DFT results

gas-phase reaction Hf(CH3O)3Cp + Si(OH)2(OSiH3)2 → Hf(OSi(OH)(OSiH3)2)(CH3O)2Cp + CH3OH, second reactant: a molecular model of a geminal silanol; surface modeled: silica | PW6B95-D3(BJ)//ωB97X-D3(BJ) (remark: not checked against measurements) | enthalpy of reaction at 298 K: -42.3 kJ/mol
gas-phase reaction SiMe3(OMe) + HF → SiMe3F + MeOH | CCSD(T)//PBE0-D3(BJ) (remark: not checked against measurements) | reaction enthalpy at 298 K: -43.4 kJ/mol
the gas-phase reaction CHF3 → CHF2 + F | rev-vdW-DF2//PBE0-D3(BJ) (remark: not checked against measurements) | reaction enthalpy at 298 K: 539.7 kJ/mol
gas-phase reaction CH3C(NH)NH2 → CH2C(NH)NH2 + H | ωB97M(2)//PBE0-D3(BJ) (remark: not checked against measurements) | reaction enthalpy at 298 K: 403.4 kJ/mol
gas-phase reaction TeEt2 + HF → TeEtF + C2H6 | PBE0-D3(BJ) (remark: not checked against measurements) | reaction enthalpy at 298 K: 10.5 kJ/mol | ΔS of reaction at T = 298 K and p = 1 bar: 21 J/(mol K)
gas-phase reaction Al(iPr-amd)Cl2 → Al(CH3CH(CH3)NC(CH3)NCHCH3)Cl2 + CH3, iPr-amd: N,N'-diisopropylacetamidinate | r2SCAN-D4//PBE0-D3(BJ) (remark: not checked against measurements) | reaction enthalpy at 298 K: 285.7 kJ/mol
gas-phase reaction Al(N(CH3)2)F2 → Al(CH3NCH2)F + HF | optB88-vdW//PBE0-D3(BJ) (remark: not checked against measurements) | reaction enthalpy at 298 K: 350.9 kJ/mol
gas-phase reaction Y(OMe)3 + H2O → Y(OH)(OMe)2 + MeOH | r2SCAN-D4//PBE0-D3(BJ) (remark: not checked against measurements) | reaction enthalpy at 298 K: 6.2 kJ/mol
gas-phase reaction Al(CH3CH(CH3)O)(CH3)2 + SiH3OH → Al(OSiH3)(CH3)2 + CH3CH(CH3)OH, second reactant: a molecular model of a lone silanol, in its smallest model; surface modeled: silica | PW6B95-D3(BJ)//ωB97X-D3(BJ) (remark: not checked against measurements) | enthalpy of reaction at 298 K: -25.4 kJ/mol
MoO2I2 + Si2H6 → Mo(SiH3O)2I2 (addition, gas phase) | PW6B95-D3(BJ)//ωB97X-D3(BJ) (remark: not checked against measurements) | enthalpy of reaction at 298 K: -186.0 kJ/mol
gas-phase reaction cyclo[C(CH3)CH2CH2CHCHCH] → cyclo[C(CH3)CHCH2CHCHCH] + H | rev-vdW-DF2//PBE0-D3(BJ) (remark: not checked against measurements) | reaction enthalpy at 298 K: 308.1 kJ/mol
gas-phase reaction cod → cyclo[CH2CH2CHCHCH2CHCHCH] + H, cod: 1,5-cyclooctadiene | optB88-vdW//PBE0-D3(BJ) (remark: not checked against measurements) | reaction enthalpy at 298 K: 341.1 kJ/mol
PtCl2(CO)2 + SiH2Cl2 → Pt(SiHCl2)Cl(CO)2 + HCl (silylation, gas phase) | CCSD(T)//ωB97X-D3(BJ) (remark: not checked against measurements) | enthalpy of reaction at 298 K: -34.5 kJ/mol
gas-phase reaction Al(Me-amd)I2 → Al(CH3NC(CH3)NCH2)I2 + H, Me-amd: N,N'-dimethylacetamidinate | ωB97M-V//PBE0-D3(BJ) (remark: not checked against measurements) | reaction enthalpy at 298 K: 372.5 kJ/mol
gas-phase reaction GeH3(OSiMe3) → GeH2 + SiMe3(OH) | ωB97M-V//PBE0-D3(BJ) (remark: not checked against measurements) | reaction enthalpy at 298 K: 174.3 kJ/mol | ΔG (298 K, 1 bar): 130 kJ/mol | ΔG (500 K, 1 bar): 97 kJ/mol | ΔG (700 K, 1 bar): 65 kJ/mol
gas-phase reaction Sc(OtBu)3 + H2O → Sc(OH)(OtBu)2 + tBuOH | CCSD(T)//PBE0-D3(BJ) (remark: not checked against measurements) | reaction enthalpy at 298 K: 15.3 kJ/mol
the gas-phase silylation BCl3 + Si2H6 → BCl2SiH3 + SiH3Cl | ωB97M-V//ωB97X-D3(BJ) (remark: not checked against measurements) | enthalpy of reaction at 298 K: 1.4 kJ/mol | reaction Gibbs energy Δ_rG at 100 °C and 1 bar: -9.8 kJ/mol | reaction Gibbs energy Δ_rG at 200 °C and 1 bar: -12.3 kJ/mol | reaction Gibbs energy Δ_rG at 300 °C and 1 bar: -14.6 kJ/mol | reaction Gibbs energy Δ_rG at 400 °C and 1 bar: -16.9 kJ/mol
vapor-phase ligand metathesis of WF6 with SiH2Cl2 giving WHF5 and SiHCl2F | r2SCAN-D4//ωB97X-D3(BJ) (remark: not checked against measurements) | enthalpy of reaction at 298 K: 39.4 kJ/mol
the gas-phase reaction Zr(NMe2)3(NEtMe) → Zr(NHMe)(NMe2)3 + C2H4 | CCSD(T)//PBE0-D3(BJ) (remark: not checked against measurements) | reaction enthalpy at 298 K: 86.3 kJ/mol
the gas-phase ligand exchange TiI4 + Si2H6 → TiHI3 + SiH3SiH2I | ωB97M-V//ωB97X-D3(BJ) (remark: not checked against measurements) | enthalpy of reaction at 298 K: 76.4 kJ/mol | reaction Gibbs energy Δ_rG at 100 °C and 1 bar: 60.9 kJ/mol | reaction Gibbs energy Δ_rG at 200 °C and 1 bar: 56.2 kJ/mol | reaction Gibbs energy Δ_rG at 300 °C and 1 bar: 51.4 kJ/mol | reaction Gibbs energy Δ_rG at 400 °C and 1 bar: 46.5 kJ/mol
bimolecular gas-phase insertion step SiF2 + MoO2Cl2 → MoO2(SiClF2)Cl | PBE0-D3(BJ)//ωB97X-D3(BJ) (remark: the same calculation in ωB97M-V missed its lab check on transition metals' reaction enthalpies; a species has a lower, rearranged form) | enthalpy of reaction at 298 K: -117.3 kJ/mol
gas-phase reaction ZrF4 → ZrF3 + F | CCSD(T)//PBE0-D3(BJ) (remark: not checked against measurements) | reaction enthalpy at 298 K: 650.5 kJ/mol
the gas-phase reaction CH3CHCHN(CH3)CH3 → CH3N(CH3)CHCHCH2 + H | rev-vdW-DF2//PBE0-D3(BJ) (remark: not checked against measurements) | reaction enthalpy at 298 K: 340.3 kJ/mol
the gas-phase ligand exchange Rh(CH2CHCH2)3 + Al(CH3)2Cl → Rh(CH2CHCH2)2Cl + Al(CH2CHCH2)(CH3)2 | PBE0-D3(BJ)//ωB97X-D3(BJ) (remark: not checked against measurements) | enthalpy of reaction at 298 K: 110.5 kJ/mol